DFT results

Th₅CeN₆ (space group No. 12)
functional: HSE06
max abs(m) in Ce atomic spheres: 0.89 μB

SnInTe₃ (space group No. 12)
functional: HSE06
calculated SOC-corrected band gap: 0.00 eV

GaNi₃Y₃ (space group No. 63)
functional: r2SCAN
density of states at the Fermi level: 0.72 per eV per atom

U₂YK₃Se₆ (space group No. 12)
functional: r2SCAN+rVV10
atomic volume: 29.9 Å³/atom

RuFeCaGe₂ (space group No. 119)
functional: r2SCAN
density of states at the Fermi level: 0.38 per eV per atom

La₂NHTe (space group No. 119)
functional: r2SCAN
energy separation between the two highest valence bands: 0.00 eV

TiAu2Zn (space group P4/mmm)
functional: r2SCAN
J_s: 0.19 T
spin polarisation at the Fermi level: 35 %

Sn₃Ga₂La₃ (space group No. 63)
functional: r2SCAN
Fermi-level DOS projected onto La 5d orbitals (per eV per La atom): 0.44
Fermi-level DOS projected onto La 4f orbitals (per eV per La atom): 0.066
Fermi-level DOS projected onto Ga 4s orbitals (per eV per Ga atom): 0.019
Fermi-level DOS projected onto Ga 4p orbitals (per eV per Ga atom): 0.21
Fermi-level DOS projected onto Sn 5s orbitals (per eV per Sn atom): 0.009
Fermi-level DOS projected onto Sn 5p orbitals (per eV per Sn atom): 0.17

MgZn7Se8 (space group F-43m)
functional: r2SCAN
bulk modulus B_0: 63 GPa

La2S3 (space group Pnma)
functional: r2SCAN+rVV10
CBM effective mass: 0.50 m0

CuPt₆Ni (space group No. 123)
functional: r2SCAN
number of 3d electrons per nickel atom in filled states: 8.7
E_F-referenced center of mass of the occupied Ni 3d partial DOS: -2.09 eV
number of 5d electrons per platinum atom in filled states: 9.0
E_F-referenced center of mass of the occupied Pt 5d partial DOS: -3.54 eV
number of 3d electrons per copper atom in filled states: 9.7
E_F-referenced center of mass of the occupied Cu 3d partial DOS: -2.28 eV

Al₂SrTe₂Se₂ (space group No. 66)
functional: r2SCAN+rVV10 shifted to the HSE06 gap
long-wavelength refractive index: 2.42
ε_inf: 5.84
real part of the complex refractive index at 589 nm: 2.56
optical anisotropy Δn in the long-wavelength limit: 0.214
birefringence Δn at 589 nm: 0.270
Abbe no.: 13